Computed values

With B2GP-PLYP-D3(BJ)//ωB97X-D3(BJ), we obtain for MoF$_4$(NH$_2$)⁻ formation by electron attachment to gas-phase MoF$_5$(NH$_2$) with loss of a neutral fluorine atom (remark: not checked against measurements) an E$_{th}$ (thermochemical, 0 K) of 0.83 eV.
With B2GP-PLYP-D3(BJ)//ωB97X-D3(BJ), we obtain for the gas-phase electron–IrF$_4$ collision process yielding the IrF$_3$⁺ fragment ion, a neutral F atom and 2 free electrons (remark: not checked against measurements; includes a large, rough spin-orbit shift; a ground state's spin is unsure) an E$_{th}$ (thermochemical, 0 K) of 14.54 eV.